DFT results

compound; space group; case; method; remark; result
anatase TiO2; I41/amd; Pt on Ti's site, with the pure elements as reservoirs; r²SCAN with HSE06 band edges; not checked against measurements; "defect formation energy at mid-gap 9.25 eV; lowest-formation-energy charge state at midgap 0.00 e"
cubic Y2O3; Ia-3, No. 206; Gd(Y), on the 24d site with 6 O neighbours at a mean 2.28 Å, with the pure elements as reservoirs; r²SCAN with HSE06 band edges; "the guest's 4f shell is frozen; not checked against measurements"; "defect formation energy at mid-gap 0.33 eV; lowest-formation-energy charge state at midgap 0.00 e"
orthorhombic Ta3N5; -; Co(i), with the pure elements as reservoirs; HSE06 hybrid DFT; "a lower state may be missing; a hybrid suits this metal reservoir poorly; not checked against measurements"; "defect formation energy at mid-gap -0.99 eV; lowest-formation-energy charge state at midgap 2 e; formation energy in the +2 charge state with the Fermi level at the valence band maximum -3.26 eV; formation energy in the +1 charge state with the Fermi level at the valence band maximum -1.59 eV"
GaSb; -; Zn(i), with the pure elements as reservoirs; rev-vdW-DF2 with HSE06 band edges; "an unsure finite-size correction; a lower state may be missing; not checked against measurements"; "defect formation energy at mid-gap 1.71 eV; lowest-formation-energy charge state at midgap 0.00 e"